Computed values

threefold-coordinated N with a dangling bond (bonded to two Si and one Al) near Si3N4/Al0.25Ga0.75N interfaces on polar Al0.25Ga0.75N faces, 1.2 Å into the amorphous Si3N4 from interface 1, the metal face, (0001), of Al0.25Ga0.75N against Si3N4, total charge 0, reaction: N-H + H′2 → N-H′ + HH′ / HISS (remark: one path at one site in one model; an end point may not be fully relaxed; more than one step, with one saddle converged; the path dips below its end; not checked against measurements) / reverse barrier 1.31 eV
one Re atom on free-standing graphene with a six-atom hole (one ring) whose 6 rim atoms are replaced by N / rev-vdW-DF2 on r²SCAN+rVV10 geometries (remark: the same calculation in r2SCAN+rVV10 missed its lab check) / relative energy of the deepest site (zero: adatom on pristine sheet) -4.47 eV
atomic C on the Si-terminated TaSi2(10-12) surface, 1.0 C atoms/nm², most stable site / RPBE on rescaled rev-vdW-DF2 geometries (remark: the same calculation in rev-vdW-DF2 missed its lab check on pure metals) / C adsorption energy relative to gas-phase CH4 − 2 H2 (negative = exothermic) 2.23 eV
LiTaO3 (space group R3c), LiNbO3-type structure, in tension along [2-1-10], other stresses relaxed / DFT-PBEsol (remark: the same calculation in r2SCAN missed its lab check) / ideal strength in tension (first peak of the true stress vs. strain curve) 12.1 GPa
gaseous Rh(CO)(N2), name: carbonyl(dinitrogen)rhodium / B2GP-PLYP-D3(BJ)//ωB97X-D3(BJ) (remark: not checked against measurements) / IE_v 7.92 eV / adiabatic IP 7.87 eV / VEA 1.69 eV / EA (adiabatic) 2.06 eV / vertical detachment energy (VDE) of the anion 2.39 eV
reaction SiF* → F* + Si* on Si-terminated NbSi2(10-12) / rev-vdW-DF2 (remark: the surface itself rearranges) / F-Si bond length in the transition state (breaking bond) 2.00 Å / transition-state imaginary-mode wavenumber with immobile slab atoms, sign dropped 149 cm-1 / net Bader charge of the adsorbate at the transition state -0.53 e / ZPVE correction to the forward barrier height -0.04 eV
free-standing (100) slab of monoclinic (P21/c) ZrO2 with 6 cation layers, 2 HF adsorbed on each surface per 28 Å² cell / HSE06 on r²SCAN+rVV10 geometries (remark: not checked against measurements) / surface energy γ (mean of both faces, relative to the crystal and free HF at 0 K) -0.7 J/m² / ΔE vs. bulk m-phase (P21/c) and free HF at 0 K -207.1 meV per cation / total-energy change on adsorption per HF added to the pristine slab (negative if stabilizing) -2.025 eV
gas-phase fragmentation of the HONO⁻ anion to NO2⁻ and atomic hydrogen, parent molecule: nitrous acid / ωB97M-V//ωB97X-D3(BJ) (remark: not checked against measurements) / ΔE_diss(0 K) 1.41 eV